BaCaO8Ru2 (R-3) by HSE06 -> calculated widest DOS gap near the Fermi level EF 2.417 eV, calculated energy of the lowest unoccupied state relative to the highest occupied state 2.417 eV, maximum local spin moment 0.953 Bohr magnetons
MgNZr2 (R3m), v_N^{0} center, relative to the pure elements, supercell of 28 atoms by r2SCAN -> defect formation energy 4.3 eV
AlY2 (Pnma), (0 0 1)-oriented surface, film thickness 9.4 Å by r2SCAN -> density of electronic states g(E) within roughly 0.2 eV on either side of the Fermi level 1.008 states/eV per atom
Cr (Pm-3n), Hf substituting for Cr (14-fold site), 1 in 32 by PBEsol -> ΔE_sub 1.4 eV